* Y-doped, O-deficient tetragonal ZrO<sub>2</sub> (P42/nmc) with Y on 12.5% of cation sites and compensating vacancies on 3.12% of O sites, clamped to the polar phase's (001) plane at 0% biaxial strain, in its own lowest orientation, one quasi-random Zr28Y4O62 cell: r²SCAN+rVV10 (remark: the tetragonal cell is distorted, and is tetragonal only on average) mean Z* of Y 3.97 e, mean Z* of Zr 5.36 e, mean Z* of O -2.67 e